{"compound": "SrIr₂Al₅", "space_group": "Immm, orthorhombic", "system": "neutral vacancy on the aluminum sublattice (V_Al)", "method": "r2SCAN with the RPA's correction", "Al vacancy formation energy with RPA correction [eV]": 2.46}
{"compound": "chalcopyrite copper aluminum ditelluride", "system": "neutral vacancy on the aluminum sublattice (V_Al)", "method": "r2SCAN with the RPA's correction", "Al vacancy formation energy with RPA correction [eV]": 3.21}
{"compound": "Al₂BiP", "space_group": "I-42d, tetragonal", "system": "neutral vacancy on the aluminum sublattice (V_Al)", "method": "r2SCAN with the RPA's correction", "Al vacancy formation energy with RPA correction [eV]": 3.54}
{"compound": "wurtzite aluminum nitride", "space_group": "P6₃mc, hexagonal", "system": "neutral vacancy on the aluminum sublattice (V_Al)", "method": "r2SCAN with the RPA's correction", "Al vacancy formation energy with RPA correction [eV]": 10.25}
{"compound": "calcite-type aluminum orthoborate", "space_group": "R-3c, rhombohedral", "system": "neutral vacancy on the aluminum sublattice (V_Al)", "method": "r2SCAN+rVV10 with the RPA's correction", "Al vacancy formation energy with RPA correction [eV]": 15.24}